LAK gives Ti2IrPdSi4 (Pm) (+3% biaxial strain in the (001) plane) a DOS within ~0.2 eV of EF of 0.477 states/eV per atom.

revTPSS gives NbYSi4 (I4/mmm) a DOS within ~0.2 eV of EF of 0.555 states/eV per atom.

optB88-vdW gives CrTaN2 (Imm2) (constrained to the TaNbN2 lattice) a DOS within ~0.2 eV of EF of 0.534 states/eV per atom, a mean Fermi speed of 1.883 10⁵ m/s, a spin polarization around the Fermi energy of 81.22 % and a maximum local spin moment of 1.231 Bohr magnetons.

PBE gives rock-salt ErSb (Fm-3m) (+1% biaxial strain in the (111) plane) a DOS within ~0.2 eV of EF of 2.194 states/eV per atom, a mean Fermi speed of 1.110 10⁵ m/s, a spin polarization around the Fermi energy of -78.21 %, a maximum local spin moment of 2.607 Bohr magnetons, an elastic strain energy of -111.0 meV/atom and a mean in-plane normal stress in the tension-positive convention of 0.605 GPa. Experiment gives unstrained ErSb (Fm-3m) an ordered moment of 7 μB (for Er).

PBE+D3(BJ) gives MoTiS4 (P-6m2) (uniaxial strain ∥ [1-100]: +1.5%) (remark: doubtful: the average over energy may be far from the value at the Fermi level itself, and can even change the other way) a DOS within ~0.2 eV of EF of 0.208 states/eV per atom.

RPBE gives YInAl2As4 (P4/mmm) a DOS within ~0.2 eV of EF of 0.336 states/eV per atom.

rev-vdW-DF2 predicts that PtTe (R-3m) (+1.5% biaxial strain in the (0001) plane) has a DOS within ~0.2 eV of EF of 0.497 states/eV per atom, a mean Fermi speed of 7.622 10⁵ m/s, an elastic strain energy of 4.811 meV/atom and a mean in-plane normal stress in the tension-positive convention of 2.208 GPa.

LDA predicts that ZnAu (Pm-3m) (constrained to the AuCd lattice) has a DOS within ~0.2 eV of EF of 0.256 states/eV per atom and a mean Fermi speed of 14.59 10⁵ m/s.

PBEsol gives Ag2Mg (Cmcm) (under 12 GPa pressure) a DOS within ~0.2 eV of EF of 0.295 states/eV per atom.

PBEsol predicts that NiCo2Fe (C2/m) (uniaxial strain ∥ [010]: +3%) has a DOS within ~0.2 eV of EF of 1.095 states/eV per atom, a mean Fermi speed of 2.595 10⁵ m/s, a spin polarization around the Fermi energy of -70.74 % and a maximum local spin moment of 2.629 Bohr magnetons.

LDA predicts that CrB-type NiZr (under 10 GPa pressure) has a DOS within ~0.2 eV of EF of 0.699 states/eV per atom and a mean Fermi speed of 3.184 10⁵ m/s.

LDA gives MnRbTe2 (I-4m2) a DOS within ~0.2 eV of EF of 0.430 states/eV per atom, a mean Fermi speed of 3.810 10⁵ m/s, a spin polarization around the Fermi energy of 95.14 % and a maximum local spin moment of 3.927 Bohr magnetons.

PBEsol gives Mn2PCl (P3m1) (spins antiparallel between neighbouring (0001) planes) a DOS within ~0.2 eV of EF of 0.843 states/eV per atom, a mean Fermi speed of 1.508 10⁵ m/s, a spin polarization around the Fermi energy of 8.48 %, a maximum local spin moment of 3.329 Bohr magnetons and an energy referenced to the solution from a ferromagnetic initial guess of -4.77 meV per Mn atom.

LDA predicts that Mo2WHfN4 (P2/m) has a DOS within ~0.2 eV of EF of 0.448 states/eV per atom.

PBE gives Al2CoRu (P4/mmm) (uniaxial strain ∥ [110]: +2%) a DOS within ~0.2 eV of EF of 0.568 states/eV per atom and a mean Fermi speed of 4.197 10⁵ m/s.

r2SCAN predicts that Sn2Cu3Au3 (Amm2) (under +3.38% shear between [001] and [100]) has a DOS within ~0.2 eV of EF of 0.245 states/eV per atom.